* TiNi4 (space group I4/m), (110) surface, 15.9 Å film: DFT (LDA) (remark: doubtful: it includes the strain energy of another functional's geometry) surface energy 2.9 J/m2
* SrGeN2 (space group P21/c), (001) surface, 5.2 Å film: optB88-vdW calculated smallest direct gap 1.328 eV
* orthorhombic SnGa2O4 (tin gallium oxide) (space group Ama2), N on the O site (site 1 of 3), 1 of 24 replaced: r2SCAN+rVV10 net spin moment of the cell 1 μB, largest spin moment on one atom 0.372 μB
* Ba4Sb3As (space group P1): DFT (r2SCAN) volume 39 Å³/atom
* monoclinic intermetallic ScIrGa2 (space group P21/m), Ta on the Sc site, 1 of 8 replaced: DFT (r2SCAN) density of states within about 0.4 eV of the Fermi level 0.508 states/eV per atom
* Mg2YAs2 (magnesium yttrium arsenide), thin (11-20)-oriented layer, film thickness ~11 Å, plane indexed on the ordered lattice, Al replacing the outermost Mg atoms: BLYP density of states within about 0.2 eV of the Fermi level 0.227 states/eV per atom
* hexagonal TaNbN2 (tantalum niobium nitride) (space group P-6m2), (11-20) slab, slab thickness = 5.9 Å: DFT (PBEsol) surface energy 3.3 J/m2
* rhombohedral In5AsSb4 (space group R-3m): DFT (r2SCAN) (remark: doubtful: it includes the strain energy of another functional's geometry) energy of formation -0.1 eV/atom
* orthorhombic Nb3MoN4 (niobium molybdenum nitride) (space group Amm2): DFT (r2SCAN) lattice constant a 2.937 Å, lattice constant b 5.715 Å, lattice constant c 10.16 Å
* AlSCl (space group P21/m), neutral Cl vacancy, 48-atom cell, from the pure elements: HSE06+D3(BJ) (remark: doubtful: it includes the strain energy of another functional's geometry) defect formation energy 3.9 eV
* monoclinic iron thiochromite (FeCr2S4) (space group C2/m), (0 1 0) slab, slab thickness = 6.2 Å: PBEsol+DMFT largest lasting moment of a d shell in the paramagnet 1.627 μB, largest instantaneous moment of a d shell 2.505 μB, mass enhancement of the quasiparticles 2.520
* orthorhombic AgCdHgAlS4 (space group Ama2): DFT (PBEsol) mean electron mass 0.13 m_e